r²SCAN run on Sn at the fcc Rh Σ5 (210)[001] symmetric tilt GB, substitutional at the most compressed Rh site, one solute per 0.81 nm² (remark: this method missed its lab check) finished: ΔE_seg (bulk Rh substitutional reference, negative = exothermic segregation) = -0.13 eV